Calculated properties

Within r2SCAN+rVV10, KTl2SnBr6 (space group P2_1/c, #14) is found to have a mean Bader basin volume (K) of 21.3 Å³, a mean Bader basin volume (Tl) of 32.0 Å³, a mean Bader basin volume (Sn) of 18.4 Å³ and a mean Bader basin volume (Br) of 39.1 Å³.